## intermetallic NiCuIn4 [P4/mmm]
DFT (PBEsol) results
density of states within about 0.2 eV of the Fermi level: 0.352 states/eV per atom
Drude plasma energy (mean over directions): 7.441 eV
Drude plasma energy (in the basal plane): 7.568 eV
Drude plasma energy (along c): 7.178 eV
resistivity times mean free path, ρλ (mean over directions): 9.887 10⁻¹⁶ Ω m²
resistivity times mean free path, ρλ (in the basal plane): 9.549 10⁻¹⁶ Ω m²

## In4NPAs2 [R3m], -2% strain applied along the [1-100] axis
SevenNet-0 (machine-learned potential) results
energy relative to the unstrained cell: 1.769 meV/atom
uniaxial stress, positive in tension: -1.119 GPa

## CdHgSe2 (cadmium mercury selenide) [P3m1]
r2SCAN meta-GGA results
remark: without LO-TO splitting
top optical phonon: 185 cm-1

## W3Mo [Cmmm]
HSE06 hybrid DFT results
calculated band gap: 0.00 eV

## intermetallic Sc9Hf2Zr [Immm], -2.25% strain applied along the [010] axis
SevenNet-0 (machine-learned potential) results
lowest optical phonon at the zone centre (negative if imaginary): 46.77 cm⁻¹

## KIF2 [P63/mmc], (10-10)-plane biaxial strain: +1.5%
DFT (PBEsol) results
remark: without LO-TO splitting
top optical phonon: 463 cm-1

## intermetallic RuAg4 [R-3m], cell parameters taken from RuPt4
r2SCAN meta-GGA results
density of states within about 0.2 eV of the Fermi level: 0.473 states/eV per atom
spin polarisation near the Fermi level: -31.65 %

## Mo3Au2 [I4/mmm]
DFT (PBEsol) results
bulk modulus: 213 GPa